First-principles data

At the DFT (r2SCAN) level, Cd1 Mg1 O3 Zn1 (space group P2₁/m) shows a CBM effective mass of 0.23 m_e. At the DFT-PBEsol level, Cl6 Cs2 Ge1 Pb1 (space group Fm3̄m) shows a CBM effective mass of 0.20 m_e. According to PBE+U, a 2D form of Cd1 Cl4 Mn1 has a CBM effective mass of 0.47 m_e. According to SCAN, YAl3P4 (space group Cm) has a CBM effective mass of 0.61 m_e. At the DFT (LDA) level, a 2D form of ordered Hf₀.₅Zr₀.₅Se₂ (space group P2₁/m) (2-layer-thick film) (remark: doubtful: the gap is so narrow that the bands may be inverted) shows a CBM effective mass of 0.34 m_e. At the DFT (LDA) level, ordered W₀.₅Mo₀.₅S₀.₅Te₁.₅ (space group C2/m) shows a CBM effective mass of 0.49 m_e. At the PBEsol+D3 level, a 2D form of ordered HgSbSe₂.₅S₀.₅ shows a CBM effective mass of 0.16 m_e. At the DFT-PBEsol level, Ni2 O6 Sn1 Ti1 (space group R3) shows a CBM effective mass of 1.68 m_e. At the PW91 level, Hf2GeSiO8 (space group I-4) shows a CBM effective mass of 1.18 m_e. At the DFT-PBE level, ordered AgGaS₁.₅Te₀.₂₅Se₀.₂₅ (space group P1) shows a CBM effective mass of 0.11 m_e. According to DFT (LDA), ordered Na₂Se₂.₅S₀.₅ (space group Cm) has a CBM effective mass of 0.31 m_e. At the DFT-PBE level, Ba2PbZr2TiO9 (space group P3m1) shows a CBM effective mass of 0.99 m_e.